[r²SCAN+rVV10] lone Ag adatom on an octahedrally coordinated (1T) HfS2 monolayer (remark: may depend on the cell and k-mesh): nearest-neighbour distance to S at the saddle point for the most facile hop = 2.44 Å, adatom height at the transition state of the easiest hop, relative to the clean surface's outermost atom = 1.54 Å, q_Bader(TS), lowest-barrier hop = 0.55 e, absolute Hirshfeld spin moment of the adatom at the saddle point of the easiest hop = 0.00 μ_B